First-principles data

Compound & System & Method & Remark & Stable charge with the Fermi level at the VBM of Si0.75Ge0.25 [e] & Stable charge with the Fermi level at the CBM of Si0.75Ge0.25 [e] \\
\hline
near-interface Si dangling bond with three O back-bonds at SiO2/Si-strained Si0.75Ge0.25(001) & distance from interface 2 into the amorphous SiO2: 3.6 Å & HISS & one site in one model; shallow levels aren't counted & 1 & 0.00 \\
Si dangling bond (backed by one Ge, one O and one Si) with As in place of the Si near the interface of HfO2/SiO2 on Si0.75Ge0.25(001) strained to Si & distance into Si0.75Ge0.25 from interface 1: 0.6 Å (upper (001) face of Si0.75Ge0.25, SiO2 overlayer) & TASK & one site in one model; shallow levels aren't counted & 0.00 & -1 \\
a Ge vacancy near the interface of pseudomorphic Si0.75Ge0.25 on Si(001) & 3.4 Å into the Si0.75Ge0.25 from interface 1, at a site bonded to 2 Ge + 2 Si & TASK & one site in one model; shallow levels aren't counted; includes a wider rearrangement of the stack & 0.00 & -2 \\